Within PW91, AlGaP2(11-20) (No. 156) (5.8 Å film) is found to have an E_vac − E_VBM of 5.69 eV.
Within HSE06, a sheet of Janus SSeSn (2 layers) (remark: doubtful) is found to have an E_vac − E_VBM of 6.37 eV.
Within PBE, PbSSeSn(11-20) (No. 160) (6.4 Å film) is found to have an E_vac − E_VBM of 4.38 eV.
Al3As2P(11-20) (No. 156) (6.0 Å film) was studied in PBE+D3, where its E_vac − E_VBM equals 5.41 eV.
Within r2SCAN, CdMgTe2(11-20) (No. 156) (6.9 Å film) is found to have an E_vac − E_VBM of 5.88 eV.
Within PBEsol, a (001) film of IK (about 10 Å thick) is found to have an E_vac − E_VBM of 5.71 eV.
A (101) film of LiMgN (about 12 Å thick, with Ag for the outermost Li) was studied in PBE, where its E_vac − E_VBM equals 3.11 eV.
Within RPBE, Al2As2GaSb(1 0 0) (No. 119) (4.2 Å film) is found to have an E_vac − E_VBM of 4.82 eV.
InO3Sc(10-11) (No. 148) (13.2 Å film) was studied in HSE06, where its E_vac − E_VBM equals 7.02 eV.
Within HSE06@PBE, a sheet of InSe (No. 160) (1 layer) is found to have an E_vac − E_VBM of 6.45 eV.
Within LDA, α-Sn(1 1 0) (No. 227) (9.4 Å film, hydrogen-capped) is found to have an E_vac − E_VBM of 4.74 eV.
hexagonal O3W(11-20) (No. 191) (12.3 Å film) was studied in HSEsol, where its E_vac − E_VBM equals 7.62 eV.
Within HSE06@PBE, a sheet of alpha-Cl2Mg (3 layers) is found to have an E_vac − E_VBM of 9.09 eV.
The (110) surface of SnSiO4 (C2221) (5.1 Å film) was studied in PBEsol, where its E_vac − E_VBM equals 8.26 eV.
Within PBEsol, S4SnTi(1 1 0) (No. 74) (7.6 Å film) is found to have an E_vac − E_VBM of 6.24 eV.
Within rev-vdW-DF2, a sheet of AsMn2PS6 (No. 8) (1 layer) (remark: doubtful) is found to have an E_vac − E_VBM of 5.07 eV.
The (11-20) surface of Cd5S4Se (R3m) (8.3 Å film) was studied in r2SCAN, where its E_vac − E_VBM equals 6.20 eV.
cubic Ca2Si(1 1 1) (8.3 Å film) was studied in r²SCAN+D3(BJ), where its E_vac − E_VBM equals 2.89 eV.
Within PBE+D4, the (0 1 0) facet of sinoite (N2OSi2) (8.3 Å film) is found to have an E_vac − E_VBM of 6.57 eV.
BaBrCuO2Sr(11-20) (No. 160) (8.2 Å film) was studied in PBE, where its E_vac − E_VBM equals 3.17 eV.
Within PBE, a neutral Te vacancy (3-fold site) in a sheet of GeSb2Se2Te2 (28-atom cell) (remark: doubtful) is found to have an E_vac − E_VBM of 4.65 eV.
When TeZn (cubic) is measured, the ionisation energy is 5.76 eV (298 K, photoelectric threshold). wurtzite TeZn(11-20) (8.7 Å film) was studied in PBE, where its E_vac − E_VBM equals 5.39 eV.
A sheet of BiSbTe3 (No. 160) (3 layers) was studied in PBE (remark: doubtful), where its E_vac − E_VBM equals 4.79 eV.
rock-salt SeSr(1 1 0) (No. 225) (6.6 Å film) was studied in LAK, where its E_vac − E_VBM equals 3.98 eV.